First-principles data

| Formula | Symmetry | System | Method | Remark | Result |
|---|---|---|---|---|---|
| CH3CH(CH3)OH* → CH3C(CH3)OH* + H* on Mo(110) precovered with 10.7 O/nm² | - | lateral cell area: 1.12 nm² | harmonic transition-state theory on r2SCAN+rVV10//rev-vdW-DF2 | the same calculation in rev-vdW-DF2 missed its lab check on clean surfaces' barriers; the layer has a lower arrangement that the search missed; may be too fast, as any rise to the separated fragments isn't counted | log10(k_1/s⁻¹), forward step, T = 200 °C -1.4; log10(k_1/s⁻¹), forward step, T = 300 °C 1.0; log10(k_1/s⁻¹), forward step, T = 400 °C 2.7 |
| gas-phase dissociative electron attachment e⁻ + Sc(OH)(OEt)2 → Sc(OEt)2 + OH⁻ | - | - | ωB97M-V//ωB97X-D3(BJ) | not checked against measurements | reaction threshold energy from thermochemistry at 0 K 3.69 eV |
| 2H-MoS2 | P63/mmc | Se on S's site next to interstitial H, 2H polytype, at the measured lattice, charge +1, C3v symmetry | RPBE | - | hydrogen–sulfur bond distance in the defect center 1.371 Å |
| cyclo[C(CH3)N(CH3)SiHN(CH3)]* ring-opening to SiHN(C(CH3)(NCH3))(CH3)* over Co(0001) | - | - | rev-vdW-DF2 | DFT didn't follow the whole path | breaking N-Si bond distance at the TS 2.06 Å; magnitude of the imaginary frequency at the transition state in the rigid-slab approximation 93 cm⁻¹; q_Bader(ads) at the TS -0.11 e; ZPE correction to the forward barrier -0.02 eV |
| 4H-SiC | P63mc | P on Si's site next to Ti on Si's site, 4H polytype, charge 0, spin 1/2, on the quasi-cubic site of Si and the quasi-cubic site of Si, about C1 symmetry, nucleus: Si with 4 C at 1.84 to 1.89 Å, 3.09 Å from the atom with the most spin | DD-PBE0 on HSE06 geometries | the isotropic part lacks core polarization | isotropic hyperfine constant a(²⁹Si) -26.0 MHz; anisotropic part b of the silicon-29 hyperfine interaction (where A∥ = a + 2b) -1.88 MHz |
| amorphous InGaZnO_x (In/Ga/Zn molar ratio 1/1/4) | - | Ga atom (bonded to 4 O; 3.71 Å from the defect) at interstitial H (charge +1; as a hydroxyl; nearest metals Zn at 2.4 Å, Zn at 2.4 Å, Zn at 2.4 Å, Zn at 2.6 Å and In at 2.7 Å) | HSE06 on r2SCAN geometries | such values missed their lab check; a learned potential made the glass; includes a lasting rearrangement of the glass | NQCC C_Q for Ga-71 -13.9 MHz |
| interstitial hydrogen near the interfaces of a ZrO2/SiO2 bilayer dielectric on Si(001) | - | 1.0 Å from the second SiO2/ZrO2 interface, numbered 3, into amorphous ZrO2, charge +1 bonded to 1 O, charge -1 bonded to 2 Zr | hybrid DFT (HSE06) | one site in one model; the H stays a proton, with its electrons on the stack's own atoms; this method missed its lab check | isotropic Zr-91 hyperfine coupling constant of the atom with the largest spin density, charge state 0 47.3 MHz |
| amorphous InGaZnO_x (In/Ga/Zn molar ratio 1/1/2) | - | Ga atom (bonded to 4 O; 3.59 Å from the defect) (the lower in shift of 2 such) at an O vacancy holding two H (charge 0; as two H on metals; the missing O was bonded to 1 In, 1 Ga and 2 Zn; nearest metals In at 2.1 Å, Zn at 2.1 Å, Zn at 2.1 Å, Ga at 2.5 Å and Zn at 3.4 Å) | DFT (r2SCAN) | not checked against measurements; a learned potential made the glass; with the core hole its sign may differ | Ga 1s binding energy shift in the initial-state approximation, relative to the Ga mean in the pristine film 0.12 eV; Ga 1s binding energy shift in the initial-state approximation, relative to the same atom without the defect 0.08 eV |